Formula, Symmetry, Functional, Remark, Energy per atom referenced to the P2/m structure [meV/atom]
rhombohedral SnSTe, R-3m, LAK, doubtful: it includes the strain energy of another functional's geometry, 68.30
monoclinic CoAsO4, C2/m, r2SCAN, doubtful: it includes the strain energy of another functional's geometry, -0.59
hexagonal Ta5Sb, P-62m, SevenNet-l3i5 (machine-learned potential), doubtful, 41.53
MnFe3, P-6m2, WC, doubtful: it includes the strain energy of another functional's geometry, -95.31